{"compound": "Pca2_1 ZrO2 (001) slab in vacuum (6 cation layers)", "system": "polar axis ∥ c, 1×2 cell (53 Å²), per cell: 2 OH⁻ added on the (+) face, as many H⁺ on the (−) face, 2 mid-film Zr replaced by Dy, 1 O vacancy", "method": "r²SCAN+rVV10", "remark": "not checked against measurements; the doped film is only metastable", "avg. effective CN of Dy": 5.8, "average Dy bond length [Å]": 2.246, "mean Dy Bader charge [e]": 2.09, "d_min(Dy–Dy) [Å]": 3.43, "distance from the O vacancy to the nearest Dy atom [Å]": 1.97, "average bond vector change in regions remote from the dopants [Å]": 0.15}